Calculations on a free-standing 2D crystal of Bi$_{2}$Br$_{3}$I$_{3}$ (Cm, monoclinic) (1-layer) with PBE+D3(BJ) yield an E$_{f}$ of -0.82 eV atom⁻¹. With DFT-r2SCAN, we obtain for a neutral missing Ti atom in TiNbC$_{2}$ (P4/mmm, tetragonal) (32-atom simulation cell, with respect to the elemental phases) a formation energy of 6.61 eV. With DFT-PBE, we obtain for the (001) surface plane of Mn$_{2}$AlSb (P2$_{1}$, monoclinic) (d$_{slab}$ = 4.9 Å) a mean nearest-neighbor separation of 2.581 Å, a film thickness t from the outermost nuclear positions of 4.420 Å and a min. internuclear distance of 2.553 Å. With MACE-MPA-0 (machine-learned potential), we obtain for the (11-20) surface of FePd (R-3m) (6.8 Å film) a surface energy of 1.66 J m-2. With r2SCAN+D3(BJ), we obtain for Zr2SnPtS8 (C2/m) an a-axis lattice constant of 11.63 Å, a b-axis length of 7.248 Å, a unit cell dimension c of 8.392 Å, a density of 4.762 g cm⁻³, a mean nearest-neighbor separation of 2.469 Å and a β (conventional cell) of 132.1 °. With DFT-PBEsol, we obtain for Cs$_{2}$FCl (P4/mbm, tetragonal) an E$_{f}$ of -2.30 eV atom⁻¹. With DFT-PBEsol, we obtain for the (11-20) surface plane of Ni$_{2}$Ge (P6$_{3}$/mmc, hexagonal) (d$_{slab}$ = 6.0 Å) a computed band gap of 0.00 eV. With PET-OMat-S (machine-learned potential), we obtain for L10 MnGa an E$_{f}$ of -0.15 eV atom⁻¹.